DFT results

Crystal; Symmetry; Theory; Remark; Mixing enthalpy with respect to R3m Cd2Hg3S2Te3 and R3m Zn2Hg3S2Te3 [meV atom⁻¹]
monoclinic Hg3CdZnS2Te3; Pm, no. 6; HSE06 hybrid DFT; doubtful: it includes the strain energy of another functional's geometry; -0.603
monoclinic Hg6Cd3ZnS4Te6; Pm, no. 6; SG4; -; -8.183